Calculated properties

crystal & symmetry & functional & states at the Fermi level [per eV per atom] \\
\hline
SnAu$_{2}$Lu$_{2}$ & P4$_{2}$/mnm & r²SCAN & 0.26 \\